Computed values

Compound	Space group	System	Theory	Result
Fe8Co3Ni	P4/mmm, #123	-	r2SCAN	heat of formation -0.13 eV per atom
NaTaO2	P63/mmc	temperature: 300	r2SCAN	c-axis κ_lat at room temperature from first-principles Boltzmann transport (r²SCAN) 7.14 W/m·K